Calculated properties

ωB97M-V//ωB97X-D3(BJ) predicts that the gas-phase silylation reaction WBr₅ + SiHCl₃ → W(SiCl₃)Br₄ + HBr has a Eckart tunneling factor at the highest transition state (100 °C) of 1.4, a Eckart tunneling factor at the highest transition state (200 °C) of 1.2, a Eckart tunneling factor at the highest transition state (300 °C) of 1.1 and a Eckart tunneling factor at the highest transition state (400 °C) of 1.1.

ωB97M-V//ωB97X-D3(BJ) predicts that the gas-phase formation of WH₂F₄ and AlH₂F from WHF₅ and AlH₃ via ligand exchange has a Eckart tunneling factor at the highest transition state (100 °C) of 1, a Eckart tunneling factor at the highest transition state (200 °C) of 1, a Eckart tunneling factor at the highest transition state (300 °C) of 1 and a Eckart tunneling factor at the highest transition state (400 °C) of 1.

ωB97M-V//ωB97X-D3(BJ) gives the gas-phase formation of ScHBr₂ and SiHBrCl₂ from ScBr₃ and SiH₂Cl₂ via ligand exchange a Eckart tunneling factor at the highest transition state (100 °C) of 1, a Eckart tunneling factor at the highest transition state (200 °C) of 1, a Eckart tunneling factor at the highest transition state (300 °C) of 1 and a Eckart tunneling factor at the highest transition state (400 °C) of 1.

ωB97M-V//ωB97X-D3(BJ) gives the gas-phase oxidative addition of CH₄ to Mo(C₆H₆)(CO)₂ to form MoH(C₆H₆)(CH₃)(CO)₂ a Eckart tunneling factor at the highest transition state (100 °C) of 1.6, a Eckart tunneling factor at the highest transition state (200 °C) of 1.3, a Eckart tunneling factor at the highest transition state (300 °C) of 1.2 and a Eckart tunneling factor at the highest transition state (400 °C) of 1.2.

ωB97M-V//ωB97X-D3(BJ) gives the gas-phase ligand substitution of IrCl(CO)₃ with SiH₃N(CH₃)₂, giving Ir(N(CH₃)₂)(CO)₃ and releasing SiH₃Cl a Eckart tunneling factor at the highest transition state (100 °C) of 1, a Eckart tunneling factor at the highest transition state (200 °C) of 1, a Eckart tunneling factor at the highest transition state (300 °C) of 1 and a Eckart tunneling factor at the highest transition state (400 °C) of 1.

ωB97M-V//ωB97X-D3(BJ) gives the gas-phase formation of SnHCl and SiHCl₃ from SnCl₂ and SiH₂Cl₂ via ligand exchange a Eckart tunneling factor at the highest transition state (100 °C) of 1, a Eckart tunneling factor at the highest transition state (200 °C) of 1, a Eckart tunneling factor at the highest transition state (300 °C) of 1 and a Eckart tunneling factor at the highest transition state (400 °C) of 1.

ωB97M-V//ωB97X-D3(BJ) gives the reaction SiH₃N(CH₃)₂ + H₂O₂ → SiH₂(N(CH₃)₂)(OOH) + H₂ in the gas phase a Eckart tunneling factor at the highest transition state (100 °C) of 2.9, a Eckart tunneling factor at the highest transition state (200 °C) of 1.9, a Eckart tunneling factor at the highest transition state (300 °C) of 1.5 and a Eckart tunneling factor at the highest transition state (400 °C) of 1.3.

ωB97M-V//ωB97X-D3(BJ) predicts that the gas-phase silylation TaBr5 + Si2Cl6 → Ta(SiCl3)Br4 + SiBrCl3 has a Eckart tunneling factor at the highest transition state (100 °C) of 1, a Eckart tunneling factor at the highest transition state (200 °C) of 1, a Eckart tunneling factor at the highest transition state (300 °C) of 1 and a Eckart tunneling factor at the highest transition state (400 °C) of 1.